- Ca3SiO (Imma, #74), In substituting for Ca (11-fold site), site fraction 1/18: DFT-PBEsol (remark: doubtful) net spin magnetic moment per cell 0.386 μ_B, highest spin magnetic moment among all atomic sites 0.046 μ_B
- FeBiO4 (Cmmm, #65), neutral Fe monovacancy, 24-atom cell, chemical potentials of the pure elements: hybrid DFT (HSE06) (remark: doubtful: it includes the strain energy of another functional's geometry) formation energy E_f 10.39 eV
- La8Ge5As (I-4, #82), neutral La monovacancy (site 1 of 2), periodic cell with 28 atoms: DFT-PBEsol average DOS within approximately ±0.4 eV of the Fermi level 0.651 states/eV per atom
- Zr3Nb2N5 (C2/m, #12), (100) slab, d_slab = 18.4 Å: HISS work function 4.71 eV
- MgTaPt2 (P4/mmm): DFT (r2SCAN) a 2.876 Å, cell parameter along the c axis 7.651 Å, mass density 15.62 g/cm³, mean nearest-neighbour distance 2.783 Å, shortest interatomic contact 2.775 Å
- LiLaAg2P2, film with its surfaces parallel to the (10-10) planes, thickness ≈ 15 Å, indices referred to the ordered cell, Cu substituted for the outermost Ag: DFT-PBEsol electron affinity (EA) 3.22 eV
- In4TeS (C2/m, #12): hybrid DFT (HSE06) calculated band gap 0.00 eV
- PdNiSb (F-43m, #216), Si substituting for Sb, site fraction 1/8: BEEF-vdW energy of substitution 0.54 eV
- CaIrNiP2 (I-4m2, #119), (100) slab, d_slab = 5.9 Å: r²SCAN+rVV10 average DOS within approximately ±0.2 eV of the Fermi level 0.491 states/eV per atom
- Y7Ga3N2 (P2/m), Si substituting for Ga (12-fold site), 1 in 6: r²SCAN+SOC energy of substitution 0.20 eV
- ScAsTe (P4/nmm), Ge substituting for As, 1 in 8: DFT (LDA) (remark: doubtful) energy of substitution 0.41 eV
- Al7P3As4 (R3m), neutral Al-on-As antisite (site 2 of 4), 56-atom cell: DFT (r2SCAN) calculated energy separation between the highest filled and lowest empty states 0.000 eV
- B3 zinc monoxide, Fe substituting for Zn, site fraction 1/16: optPBE-vdW energy of substitution 1.19 eV
- ZrInSn (Cmcm, #63), neutral Zr monovacancy, periodic cell with 36 atoms: hybrid DFT (HSE06) average DOS within approximately ±0.4 eV of the Fermi level 0.388 states/eV per atom
- anti-CdI2-type Ti2O (P-3m1), Pb substituting for Ti, 1 in 18: AM05 (remark: doubtful: it includes the strain energy of another functional's geometry) energy of substitution 3.41 eV
- RhSb (Pnma), (001) surface, 9.5 Å film: vdW-DF3-opt1 work function 4.81 eV
- Ge2Sb2Se5 (P-3m1): DFT (r2SCAN) (remark: doubtful: it includes the strain energy of another functional's geometry) E_form -0.21 eV per atom
- Y8CN3 (R-3m), neutral Y interstitial, 48-atom cell, from the pure elements: MS2 (remark: doubtful: it includes the strain energy of another functional's geometry) formation energy E_f 4.27 eV
- Ru4Bi7Pb (Cm, #8): HISS (remark: doubtful: the cell and its end members may not have kept one structure) energy of mixing ΔE_mix (reference states: RuBi2 and RuPb2, both in space group Pnnm) 35.97 meV/atom
- KAuTe2 (P4/mbm, #127): PET-OMAD-S (machine-learned potential) Hill shear modulus 9.03 GPa, Young's modulus (Voigt–Reuss–Hill average) 23.66 GPa, stiffness matrix element C11 23.34 GPa, stiffness matrix element C12 12.44 GPa, stiffness matrix element C13 16.46 GPa, stiffness matrix element C33 76.40 GPa
- SrZnGa2 (Cmcm): BEEF-vdW (remark: doubtful: it includes the strain energy of another functional's geometry) E_form -0.33 eV per atom
- CoPt2Cu (P4/mmm), (110) surface, 3.8 Å film: DFT (LDA) (remark: doubtful: it includes the strain energy of another functional's geometry) γ_surf 2.90 J/m²
- CdZn2Se3, neutral Zn on the Cd site in a sheet, 36-atom cell, chemical potentials of the pure elements: r²SCAN+SOC (remark: doubtful: it includes the strain energy of another functional's geometry) formation energy E_f -0.31 eV
- LaNiGeN (P4/nmm, #129), (100) slab, d_slab = 7.6 Å: DFT (LDA) (remark: doubtful: it includes the strain energy of another functional's geometry) γ_surf 1.47 J/m²